Q: What does PW6B95-D3(BJ)//ωB97X-D3(BJ) give for the reactant complex (RC) of Al(CH3)3(g) + SiH3NHSiH3(g) → Al(N(SiH3)2)(CH3)2(g) + CH4(g) (singlet; second reactant: a molecular model of an imide bridge; surface modeled: silicon nitride) (remark: not checked against measurements)?
A: The ΔH(298 K) relative to separated reactants is -71.0 kJ/mol.

Q: What does HSE06 on r2SCAN+rVV10 geometries give for Zn and Hf co-doped wurtzite GaN (25% and 25% of cation sites, respectively) (no applied stress, one SQS realization with cell contents Ga24Zn12Hf12N48) (remark: this method missed its lab check)?
A: The theoretical electronic band gap (counting any defect levels) is 2.51 eV.

Task: estimate the scalar-relativistic r2SCAN result for an isolated pair of neutral S and Ca atoms (lowest electronic state found).
Answer: energy difference ΔE between the second-lowest and lowest electronic configurations found at a separation of 0.8 Å 0.57 eV, energy difference ΔE between the second-lowest and lowest electronic configurations found at a separation of 0.9 Å 0.29 eV, energy difference ΔE between the second-lowest and lowest electronic configurations found at a separation of 1 Å 0.71 eV, energy difference ΔE between the second-lowest and lowest electronic configurations found at a separation of 1.1 Å 0.09 eV, energy difference ΔE between the second-lowest and lowest electronic configurations found at a separation of 1.2 Å 0.42 eV and energy difference ΔE between the second-lowest and lowest electronic configurations found at a separation of 1.3 Å 0.12 eV

Q: What does rev-vdW-DF2//r2SCAN+rVV10 give for the reaction [C5H4N]* + Ru(dmbd)(CO)3 → [C5H4N]Ru(dmbd)(CO)2* + CO (Ru(dmbd)(CO)3 = tricarbonyl(2,3-dimethylbutadiene)ruthenium) at a full inhibitor layer of pyridine (bound by pyridine → C5H4N* + ½ H2; 4.5 per nm²), less one molecule per cell, on clean TiN(100) surface (surface cell area 1.78 nm²) (remark: not checked against measurements; from a constrained structure, not a true saddle)?
A: The transition-state energy relative to the separated reactants is 3.90 eV.

Task: estimate the PBE0-D3(BJ) result for the gas-phase reaction AlBr3(CO) → AlBr3 + CO.
Answer: Al-C bond length to the leaving ligand in the reactant 2.155 Å, sum of Wiberg-Mayer bond orders to the leaving ligand 0.46, relaxed force constant (1/compliance constant) of the scissile bond 68 N/m, net charge on the dissociating ligand in the undissociated reactant from Bader analysis -0.05 e and electronic dissociation energy to unrelaxed fragments 69 kJ/mol

Task: estimate the r2SCAN+rVV10 result for a freestanding (01-12)-oriented α-Ga2O3 (corundum structure, R-3c) film 8 cation layers thick (bare slab, Miller indices for a 5.0 × 5.0 × 13.4 Å cell) (remark: not checked against measurements).
Answer: cation layer 1–2 spacing (surface layer = 1, avg. of both sides) 1.376 Å, cation layer 2–3 spacing (surface layer = 1, avg. of both sides) 2.169 Å, cation layer 3–4 spacing (surface layer = 1, avg. of both sides) 1.513 Å and cation layer 4–5 spacing (surface layer = 1, avg. of both sides) 2.105 Å

Q: What does a collision-limit estimate on PBE0-D3(BJ) give for the gas-phase reaction SbH2F → SbH2 + F (remark: not checked against measurements)?
A: The log10 of the upper limit to the high-pressure-limit rate constant (s⁻¹) at 200 °C is -28.9, the log10 of the upper limit to the high-pressure-limit rate constant (s⁻¹) at 300 °C is -21.0 and the log10 of the upper limit to the high-pressure-limit rate constant (s⁻¹) at 400 °C is -15.4.

Task: estimate the ωB97M-V//ωB97X-D3(BJ) result for gas-phase ligand exchange between SiH2I2 and AlCl3 to form SiHClI2 and AlHCl2 (remark: not checked against measurements).
Answer: enthalpy of the singlet transition state relative to the separated reactants at 298 K 63.5 kJ/mol

Q: What does DFT-r2SCAN give for La-substituted wurtzite GaN (16.7% cation-site substitution) ((0001) film, equibiaxial strain -3%, one SQS realization, cell contents Ga40La8N48) (remark: the same calculation in r2SCAN+rVV10 missed its lab check)?
A: The high-frequency relative permittivity ε∞ perpendicular to c is 6.04 and the out-of-plane optical dielectric constant (parallel to c) is 6.38.

Q: What does r2SCAN+rVV10//rev-vdW-DF2 give for solid Cu3(C5HF6N2)3 (C5HF6N2 has SMILES FC(F)(F)c1cc(C(F)(F)F)[n-]n1) (molecular crystal, sp. gr. P-1, Z(primitive) = 2) (remark: the same calculation in rev-vdW-DF2 missed its lab check on differences between like compounds; melting and decomposition are ignored; a very soft mode may overstate the entropy and pressure)?
A: The log10(p_vap/Pa) at 25 °C is -13.4, the log10(p_vap/Pa) at 100 °C is -6.7, the log10(p_vap/Pa) at 150 °C is -3.6, the log10(p_vap/Pa) at 200 °C is -1.1 and the temperature at which the vapour pressure of the solid reaches 1 Torr is 562 K.

Task: estimate the PBEsol ΔSCF on HSE06 geometries result for an O atom (bonded to 1 H at 1.00 Å, 1 Si at 1.68 Å and 1 Ga at 2.15 Å; bonded to the added H; 0.6 Å into the amorphous InGaZnO4 from the interface) at interstitial H (charge +1; at the interface) in a stack of amorphous SiO2 film on amorphous InGaZnO4 (remark: atoms' shifts narrowly missed their lab check; one small model of the interface; includes a wider rearrangement of the stack).
Answer: ΔBE(O 1s) vs. the interior mean of defect-free amorphous InGaZnO4 1.78 eV, ΔE_init(O 1s) relative to the mean binding energy inside defect-free a-InGaZnO4 0.44 eV and core-hole relaxation contribution to the O 1s chemical shift vs. the defect-free a-InGaZnO4 interior average 1.34 eV

Task: estimate the rev-vdW-DF2 result for the bond scission of adsorbed NH2 that gives NH* and H* on rhodium (211).
Answer: dTS(N-H), breaking bond 1.55 Å, abs(ν_imag) at the TS, rigid slab 1184 cm-1, net atomic Bader charges summed over the adsorbate in the transition state -0.44 e and ZPVE correction to the forward barrier height -0.26 eV

Q: What does TASK on r2SCAN+rVV10 geometries give for a shorted capacitor of tetragonal (P4mm) PbTiO3 (001) between Ag(001) electrodes (17 cation planes thick, ending in TiO2, fcc Ag strained to fit the film, abrupt single-domain model) (remark: not checked against measurements; the electrode is strained by up to 5.0%; carriers spilled into the film in r2SCAN+rVV10, so barriers and fields reflect a pinned band edge, not the interface)?
A: The out-of-plane internal field E_int in the film (positive if parallel to the polarization) is -4.1 MV/cm.

Q: What does DFT-r2SCAN give for an In atom (neighbours O at 2.06, 2.09, 2.17 and 2.20 Å; H at 1.94 and 1.97 Å; nearest metal Zn at 3.02 Å; 1.92 Å from the defect) at an O vacancy holding two H (charge 0; as two H on metals; the missing O was bonded to 4 In; nearest metals In at 1.9 Å, In at 2.2 Å, In at 2.4 Å, In at 2.4 Å and Ga at 3.4 Å) in amorphous In-Ga-Zn-O (In:Ga:Zn = 3:1:2) (remark: not checked against measurements; a learned potential made the glass; with the core hole its sign may differ)?
A: The initial-state indium 1s core-electron binding energy minus its mean value in the film without defects is 0.11 eV and the initial-state chemical shift of the In 1s XPS binding energy from the same atom's defect-free value is 0.31 eV.

Q: What does r2SCAN+rVV10 give for the α-PbO2-type polymorph of TiO2 with 1 B-for-Ti and 1 F-for-O substitutions in 8 f.u. (lowest-energy configuration found, zero stress, space group P1) (remark: not checked against measurements; the α-PbO2-type cell's phonons weren't tested)?
A: The min. lattice const. is 4.581 Å, the median of the lattice constants a, b and c is 4.860 Å, the max(a, b, c) is 5.490 Å, the formula unit volume Vfu is 30.55 Å^3 and the maximum displacement d_max from ideal sites is 1.12 Å.

Task: estimate the rev-vdW-DF2 result for the step in which adsorbed CH2CO and adsorbed O react to give adsorbed CHCO and adsorbed OH on W(110) (remark: this method missed its lab check).
Answer: activation energy Ea (reference: reactants adsorbed separately) 1.55 eV

Q: What does ωB97X-D3(BJ) give for gaseous GeH3(NEt2) (name: (diethylamino)germane)?
A: The shortest central atom–ligand distance d(Ge–H) is 1.537 Å, the longest center-to-ligand Ge–H distance is 1.548 Å, the r(Ge-N) is 1.841 Å, the H-Ge-H bond angle (min.) is 108 deg, the largest H–Ge–H bond angle is 110 deg and the smallest H–Ge–N bond angle is 106 deg.

Task: estimate the r2SCAN ΔSCF on r2SCAN+rVV10 geometries result for a C atom (in CH3; bonded to 3 H, and to Si of the surface) of reacted GaMe3 (split into C2H6Ga (on Si) and CH3 (on Si)) on clean (100) surface of silicon with p(2×2) ordering of buckled dimers (adsorbed at an areal density of 0.85/nm²) (remark: its lab check passed, but had no case like this; other products may be lower).
Answer: C 1s BE (vs. E_vac of the adsorbate-free surface, one-point calibration to experiment) 288.87 eV

Q: What does DFT-r2SCAN give for a normal near-interfacial Si-Si bond in a nitrided-SiO2-on-Si structure ((001) orientation) (1.2 Å into the Si from interface 1, total charge 0, reaction: Si-Si + H2S → Si-SH + H-Si) (remark: one path at one site in one model; not checked against measurements)?
A: The ΔE‡ (forward) is 1.86 eV, the reverse energy barrier is 0.95 eV and the energy difference between final and initial states, E_f − Ei is 0.90 eV.

Q: What does r2SCAN-D4//ωB97X-D3(BJ) give for the gas-phase dissociative ionization e⁻ + InMe2(NEtMe) → InMe(NEtMe)⁺ + CH3 + 2 e⁻ (remark: not checked against measurements)?
A: The thermodynamic energy threshold E_thr at 0 K is 8.36 eV.

Task: estimate the ωB97X-D3(BJ) result for gaseous PtCl(CO)⁻ (singlet, anion of: carbonylchloroplatinum).
Answer: zero-point vibrational energy 0.259 eV, ω_min (harmonic) 86 cm-1 and highest vibrational frequency in the harmonic approximation 2034 cm-1

Q: What does r2SCAN-D4//ωB97X-D3(BJ) give for the gas-phase dissociative ionization e⁻ + BCl2(OPh) → BCl2 + OPh⁺ + 2 e⁻ (remark: not checked against measurements)?
A: The thermodynamic energy threshold E_thr at 0 K is 13.34 eV.

Q: What does HSE06-D3(BJ)//r2SCAN+rVV10 give for the reaction Zn(CH3COO)* + F* → Zn vacancy + ZnF(CH3COO)(g) at a top Zn atom (originally bonded to 4 F and 1 O) on fluorinated wurtzite ZnO(10-10), with 11.9 F per nm² (1.34 nm² cell) (remark: not checked against measurements; the surface is metastable, as it has a lower form)?
A: The etch product desorption energy is 2.76 eV.

Task: estimate the optB88-vdW//rev-vdW-DF2 result for the reaction CH3CH(CH3)NC(CH3)(O)NCH(CH3)CH3* → iPr-amd* + O* on Cu(111) (iPr-amd: N,N'-diisopropylacetamidinate) (remark: the same calculation in rev-vdW-DF2 missed its lab check).
Answer: transition-state energy relative to the adsorbed reactant 0.02 eV